DFT results

Formula & Space group & Functional & Result \\
\hline
AlAuTa & No. 107 & r2SCAN meta-GGA & cell volume per atom 16.5 Å³ per atom \\
Cu2FeS8Ti3 & No. 166 & r2SCAN meta-GGA & magnetic moment per atom 0.00 μB/atom \\
Li2NpO4 & No. 62 & r2SCAN+U & average partial charge on lithium by Bader partitioning 0.90 e; average partial charge on neptunium by Bader partitioning 2.85 e; average partial charge on oxygen by Bader partitioning -1.16 e \\
In4PdSr & No. 63 & r2SCAN meta-GGA & Fermi-level DOS projected onto Sr 4d orbitals (per eV per Sr atom) 0.34; Fermi-level DOS projected onto Pd 4d orbitals (per eV per Pd atom) 0.17; Fermi-level DOS projected onto In 5s orbitals (per eV per In atom) 0.069; Fermi-level DOS projected onto In 5p orbitals (per eV per In atom) 0.30 \\
CuNi2PtSc4 & No. 166 & r2SCAN meta-GGA & resistivity–mean free path product along the worst axis 13.2 ×10⁻¹⁶ Ω m² \\
3R-Ta2CS2 & R-3m & HSE06 hybrid DFT & calculated band gap with SOC 0.00 eV \\
BiPt2Y5 & No. 140 & r2SCAN meta-GGA & interband ε2 at 0.5 eV 65; interband ε2 at 0.75 eV 40; interband ε2 at 1 eV 31; interband ε2 at 1.25 eV 24; interband ε2 at 1.5 eV 22; interband ε2 at 2 eV 12 \\
Fe3Ge2O8 & No. 14 & r2SCAN+U & single-crystal elastic constant C44 89.9 GPa; single-crystal elastic constant C55 67.7 GPa; single-crystal elastic constant C66 64.9 GPa; single-crystal elastic constant C15 1.2 GPa; single-crystal elastic constant C25 -0.9 GPa; single-crystal elastic constant C35 -1.9 GPa \\
Rb3ScSi2O7 & P63/mmc & r2SCAN meta-GGA & calculated lowest direct bandgap 4.43 eV \\
BCo2RhSc & No. 123 & r2SCAN meta-GGA & highest spin moment in any atom-centred sphere 1.13 μ_B; relative energy of the lowest-lying non-altermagnetic spin structure (lowest altermagnet taken as zero) -105 meV per magnetic atom \\
Au4LaSr3 & No. 229 & r2SCAN meta-GGA & Drude plasma energy ħΩ_p 5.46 eV; Fermi velocity vF (rms) 6.59 ×10⁵ m/s; λ × ρ0 11.3 ×10⁻¹⁶ Ω m² \\
AuBa2Ga2 & No. 15 & r2SCAN meta-GGA & hyperbolic window width 0.00 eV; average interband dielectric loss factor ε″ over the 800–2500 nm band 29 \\
CuRbSe3Th & No. 63 & r2SCAN+rVV10 shifted to the HSE06 gap & RI at 589 nm (along a) 2.66; nb(589 nm) 2.39; index of refraction along c at a wavelength of 589 nm 2.68 \\
LaLuS3 & No. 63 & r2SCAN shifted to the HSE06 gap & RI at 589 nm (along a) 2.76; nb(589 nm) 2.69; index of refraction along c at a wavelength of 589 nm 2.68 \\
Ba3InRu2O9 & P63/mmc & r2SCAN meta-GGA & effective mass of electrons 18.00 m0 \\
F6RhTlZn & No. 74 & r2SCAN meta-GGA & cell volume per atom 15.5 Å³ per atom \\
CaNi2O6Ru & No. 146 & r2SCAN+U & magnitude of CQ(Ru) 35.6 MHz; maximum ruthenium nuclear quadrupole resonance (NQR) frequency 9.61 MHz \\
PuSe8Tl4U3 & No. 166 & r2SCAN+rVV10 & cell volume per atom 30.0 Å³ per atom \\
RbTl4Br5 & Immm & r2SCAN+rVV10 shifted to the HSE06 gap & RI at 589 nm (along a) 2.17; nb(589 nm) 2.19; index of refraction along c at a wavelength of 589 nm 2.17 \\
Cs2YbBr2F2 & I4/mmm & r2SCAN+rVV10 & ab-plane hole mass 43 m0 \\
In2Mg5Sr & No. 71 & r2SCAN meta-GGA & Drude plasma energy ħΩ_p 4.42 eV; Fermi velocity vF (rms) 7.48 ×10⁵ m/s; λ × ρ0 19.8 ×10⁻¹⁶ Ω m²; minimum plasma frequency 4.29 eV; plasma frequency along the direction where it is highest 4.50 eV; best-axis ρλ 19.3 ×10⁻¹⁶ Ω m² \\
F6K2MnZn & No. 225 & r2SCAN+U & closest Zn–F contact distance 2.02 Å; closest Mn–F contact distance 2.10 Å; closest K–F contact distance 2.91 Å \\
Hg2MnSe6Ta2 & No. 12 & r2SCAN+rVV10 & ΔHf -0.62 eV atom⁻¹ \\
Sc2MnRh9 & P4/mmm & r2SCAN meta-GGA & Fermi-level DOS projected onto Sc 3d orbitals (per eV per Sc atom) 0.29; Fermi-level DOS projected onto Mn 3d orbitals (per eV per Mn atom) 0.36; Fermi-level DOS projected onto Rh 4d orbitals (per eV per Rh atom) 0.80 \\
AgF6GaSr & No. 163 & r2SCAN shifted to the HSE06 gap & n(E ⊥ c) at 589 nm 1.52; index of refraction along c at a wavelength of 589 nm 1.50 \\
CrTa3W2 & No. 65 & r2SCAN meta-GGA & average partial charge on tantalum by Bader partitioning 0.59 e; average partial charge on tungsten by Bader partitioning -0.84 e; average partial charge on chromium by Bader partitioning -0.10 e \\
Al5Fe6Ga & No. 65 & r2SCAN meta-GGA & ΔHf -0.23 eV atom⁻¹ \\
Cl2IIn & No. 12 & r2SCAN+rVV10 & [101]-direction electron mass 0.80 m0; [10−1]-direction electron mass 1.1 m0; electron effective mass along [010] 2.1 m0 \\
B2BiF10H & No. 11 & r2SCAN shifted to the HSE06 gap with spin–orbit coupling & refractive index at 589 nm for light polarized at 12° to a 1.52; nb(589 nm) 1.53; 589 nm refractive index for polarization 34° off the c-axis 1.53 \\
AgC2N2Na & No. 15 & r2SCAN meta-GGA & principal EFG component Vzz at the Na site 0.35 ×10²¹ V/m²; η of the EFG at Na 0.33; magnitude of CQ(Na) 0.875 MHz; maximum sodium nuclear quadrupole resonance (NQR) frequency 0.445 MHz; principal EFG component Vzz at the Ag site -35.0 ×10²¹ V/m²; η of the EFG at Ag 0.01 \\
CoCrO12V4 & No. 1 & r2SCAN+U & formation energy relative to the convex hull 49 meV/atom; ρ 3.56 g/cm³ \\
CoCr2Ru & No. 47 & r2SCAN meta-GGA & real part of the relative permittivity at 633 nm 4.4; ε2 at 633 nm 33 \\